DFT results

Within CCSD(T)//ωB97X-D3(BJ), the unimolecular decomposition of AsClBr(g) to AsCl(g) and Br(g) (remark: not checked against measurements) is found to have a bond dissociation energy at 0 K of 2.51 eV.

the gas-phase dissociation ZrCp → Zr + Cp was studied in r²SCAN-D4//ωB97X-D3(BJ) (remark: not checked against measurements; a ground state's spin is unsure; an atom's spin-orbit lowering may be too small), where its bond dissociation energy at 0 K equals 4.29 eV.

Within PBE0-D3(BJ)//ωB97X-D3(BJ), Si₂H₅(NiPr₂) → SiH₂(NiPr₂) + SiH₃ (gas phase) (parent molecule: (diisopropylamino)disilane) (remark: not checked against measurements) is found to have a bond dissociation energy at 0 K of 3.03 eV.

Within r²SCAN-D4//ωB97X-D3(BJ), the gas-phase dissociation CHCl3 → CCl3 + H (remark: not checked against measurements) is found to have a bond dissociation energy at 0 K of 3.68 eV.

the gas-phase dissociation Si(OH)2(OMe) → Si(OH)2 + OCH3 was studied in CCSD(T)//ωB97X-D3(BJ) (remark: not checked against measurements), where its bond dissociation energy at 0 K equals 2.86 eV.

the gas-phase dissociation CH2NMe2 → MeN=CH2 + CH3 (parent molecule: dimethylaminomethyl radical) was studied in B2GP-PLYP-D3(BJ)//ωB97X-D3(BJ) (remark: not checked against measurements), where its bond dissociation energy at 0 K equals 0.81 eV.

the unimolecular decomposition of BiBr₃(g) to BiBr₂(g) and Br(g) was studied in CCSD(T)//ωB97X-D3(BJ) (remark: not checked against measurements), where its bond dissociation energy at 0 K equals 2.48 eV.

Within CCSD(T)//ωB97X-D3(BJ), BH₃(AsH₃) → BH₃ + AsH₃ (gas phase) (remark: not checked against measurements) is found to have a bond dissociation energy at 0 K of 0.60 eV.